DFT results

Crystal; Case; Theory; Remark; Intrinsic coercive field for forward switching, from the steepest slope of the energy path [MV/cm]; Ideal coercive field from the steepest point of the switching energy profile, backward [MV/cm]
Hf₀.₂₅Zr₀.₇₅O₂, polar orthorhombic phase (Pca21); zero external stress, one special quasi-random Zr₂₄Hf₈O₆₄ cell, domain-wall-free switching with interchange of the spacer and polar layers; DFT (PBEsol); "the same calculation in r2SCAN+rVV10 missed its lab check; another path to the same state is lower; real films switch at far lower fields"; 16.8; 16.8
wurtzite Al0.67Sc0.33N with La on 8.33% of the cation sites; (0001) film at 0% biaxial strain, one quasi-random Al28Sc16La4N48 cell, uniform polarization reversal through the layered hexagonal structure; DFT-LDA; "the same calculation in r2SCAN+rVV10 missed its lab check; real films switch at far lower fields"; 24.1; 24.7
ZrO₂ in the polar orthorhombic Pca2_1 structure doped with Ge at 3.12% of cation sites and containing uncompensated O vacancies at 1.56% of O sites; zero stress, one Zr₃₁GeO₆₃ SQS supercell, coherent switching path through the t-phase; DFT-LDA; "the same calculation in r2SCAN+rVV10 missed its lab check; real films switch at far lower fields"; 11.0; 8.6
wurtzite Al0.67Sc0.33N with Ca on 4.17% of the cation sites and Si on 4.17% of the cation sites; stress-free, one quasi-random Al28Sc16Si2Ca2N48 cell, uniform polarization reversal through the layered hexagonal structure; r2SCAN meta-GGA; "the same calculation in r2SCAN+rVV10 missed its lab check; real films switch at far lower fields"; 14.7; 14.5